Simulation summary

## Ta3Mo2Ir [No. 65]
DFT-r2SCAN results
remark: metallic, and in good metals electrons carry most of the heat
ratio of bulk to shear moduli (K/G): 2.23
speed of longitudinal sound waves: 5.16 km s⁻¹
speed of sound (transverse waves): 2.73 km s⁻¹
average sound velocity: 3.06 km s⁻¹
θ_D: 358 K
minimum lattice contribution to the thermal conductivity: 0.92 W m⁻¹ K⁻¹

## Y4PdAg3 [No. 123]
DFT-r2SCAN results
remark: metallic, and in good metals electrons carry most of the heat
ratio of bulk to shear moduli (K/G): 2.65
speed of longitudinal sound waves: 4.07 km s⁻¹
speed of sound (transverse waves): 2.04 km s⁻¹
average sound velocity: 2.29 km s⁻¹
θ_D: 239 K
minimum lattice contribution to the thermal conductivity: 0.56 W m⁻¹ K⁻¹

## La4BiPS2 [No. 10]
r2SCAN+rVV10 results
remark: metallic, and in good metals electrons carry most of the heat
ratio of bulk to shear moduli (K/G): 1.78
speed of longitudinal sound waves: 4.53 km s⁻¹
speed of sound (transverse waves): 2.57 km s⁻¹
average sound velocity: 2.85 km s⁻¹
θ_D: 278 K
minimum lattice contribution to the thermal conductivity: 0.58 W m⁻¹ K⁻¹

## LaCr2B6 [Immm]
DFT-r2SCAN results
remark: metallic, and in good metals electrons carry most of the heat
ratio of bulk to shear moduli (K/G): 1.03
speed of longitudinal sound waves: 8.72 km s⁻¹
speed of sound (transverse waves): 5.67 km s⁻¹
average sound velocity: 6.22 km s⁻¹
θ_D: 868 K
minimum lattice contribution to the thermal conductivity: 2.5 W m⁻¹ K⁻¹